Ba/4H-SiC(0001) interface
functional: r2SCAN with HSE06 band edges
remark: this method failed its lab check
n-type Schottky barrier: 1.09 eV
p-type Schottky barrier: 2.05 eV

Cmcm NiB(010)/Fm3̄m PbSe(100)
functional: r2SCAN+rVV10
remark: this method failed a lab check: work of separation
separation work: 0.90 J/m2

largely disordered Ir₃Pb on top of a-ZrO₂, interfacial oxygen 4.5 nm⁻²
functional: r²SCAN
remark: a learned potential made the glass
Φm of the separated electrode: 4.839 eV

Hf₂Ga/O-terminated diamond(110) interface
functional: r2SCAN with HSE06 band edges
remark: this method failed its lab check
n-type Schottky barrier: 2.97 eV
p-type Schottky barrier: 2.33 eV

crystalline NbWC₂ on top of a-ZrO₂, interfacial oxygen 7 nm⁻²
functional: r2SCAN with HSE06 band edges
remark: a learned potential made the glass; doubtful
p-type Schottky barrier: 3.693 eV

interface between a-Si₀.₆P₀.₄O₂.₂ and ML WS₂
functional: r2SCAN with hybrid band edges
remark: a learned potential made the glass; this method failed its lab check
ΔEc (Si₀.₆P₀.₄O₂.₂ relative to WS₂): 2.671 eV
ΔEv (hole barrier): 4.995 eV

C2/c Bi2Se3O10(11-1) on R-3m GeSb2Te4(0001)
functional: r2SCAN+rVV10
separation work: 0.16 J/m2
shortest nearest-neighbour distance across the interface: 2.92 Å
interfacial dipole: -0.15 eV

crystalline HfC on top of a-Al₂O₃, interfacial oxygen 7 nm⁻²
functional: r2SCAN with HSE06 band edges
remark: a learned potential made the glass; doubtful
p-type Schottky barrier: 4.167 eV

film of P4̄m2 HgCdTe₂(112) [zincblende (110)] on I4̄2d CuAlS₂(110)
functional: r2SCAN+rVV10 with HSE06 band edges
band offset VBM(HgCdTe₂) − VBM(CuAlS₂): 0.71 eV
band offset CBM(HgCdTe₂) − CBM(CuAlS₂): -1.99 eV

Pb on InAs(110)
functional: r²SCAN
specific interface energy γi: 0.50 J/m2

film of P4̄3m Cu₃VSe₄(100) on P4₂/nmc HfO₂(001)
functional: r2SCAN+rVV10 with HSE06 band edges
band offset VBM(Cu₃VSe₄) − VBM(HfO₂): 4.48 eV
band offset CBM(Cu₃VSe₄) − CBM(HfO₂): -0.13 eV

substitutional Al at the SiO₂/Si(110) interface, Si site, graded interface model, areal density 1.59 × 10¹⁴ cm⁻²
functional: r²SCAN
remark: a nearly equal site gives another shift; energies inside the insulator are largely the cost of charging the slab; an idealized interface; this method failed its lab check
energy on the substitutional site in the interior of Si relative to the main interface site: 0.85 eV
substitutional impurity energy in the fifth atomic plane of silicon, referenced to the principal interfacial site: 0.85 eV
substitutional impurity energy in the second atomic plane of silicon, referenced to the principal interface site: 0.70 eV
energy on the substitutional site in the first atomic layer of Si relative to the main interface site: 0.00 eV
energy change on moving the impurity from the main interface site to the Si site in the bulk of SiO₂: 1.81 eV